crystal & space group & system & theory & calculated band gap in LDA [eV] \\
\hline
TaGe & P213 & compare: mixture & DFT (LDA) & 0.00 \\
Zr4TaAl3 & I4/mcm & compare: elements & DFT (LDA) & 0.00 \\
SrAg5 & P6/mmm & compare: elements & DFT (LDA) & 0.00 \\